Computed values

| formula | case | theory | remark | binding energy to a neighbouring Nb vacancy (positive if they attract) [eV] | barrier to hop into a neighbouring Nb vacancy [eV] |
|---|---|---|---|---|---|
| W_Nb in a-Ni$_{60}$Nb$_{40}$ | average over sites | RPBE on r2SCAN geometries | not checked against measurements; a learned potential made the glass; only 2 sites gave a value; sites were chosen for an easy hop of the host's atom | -0.12 | 1.26 |